DFT results

tantalum telluride Ta₃Te₂ (space group I4/mmm, No. 139) by r²SCAN+D4 -> interlayer slip barrier per unit area 2.59 meV Å⁻², interlayer slip barrier (harder-to-shear interface if there are two) 2.59 meV Å⁻²